Simulation summary

crystal  symmetry  case  theory  defect formation energy [eV]
YGa2  P6/mmm  neutral Ga vacancy, Ga-rich  r2SCAN  1.97
CuSiO3  Pmma  v(Cu)× defect, Cu-rich conditions  r²SCAN+rVV10  3.62
TiCuSi  Pnma  v(Ti)× defect, Ti-rich conditions  r2SCAN  2.98
GdTaO4  P2/c  neutral Ta vacancy, Ta-rich  r2SCAN  15.21